interstitially dissolved C at the Σ5 (310)[001] symmetric tilt GB of fcc Cu, boundary area 0.20 nm² per carbon atom, laterally clamped tension normal to the boundary at 0 K, bicrystal with 40 sites, least width 3.6 Å, boundary spacing 12 Å, clean bicrystal length as gauge length, tension counted positive | RPBE (remark: not fully relaxed) | normal stress under 21% tensile strain 7.9 GPa | normal stress under 24% tensile strain 7.9 GPa | normal stress under 27% tensile strain 8.3 GPa